Calculated properties

crystal, space group, case, method, substitution energy [eV]
rocksaline MgMoN₂, -, "Sb-for-Mg substitution (Sb_Mg), 1 of 8 replaced", MACE-MPA-0 (machine-learned potential), 5.23
Sc₄PdNi₂Cu, #166, "Zn-for-Pd substitution (Zn_Pd), 1 of 4 replaced", r2SCAN meta-GGA, 1.07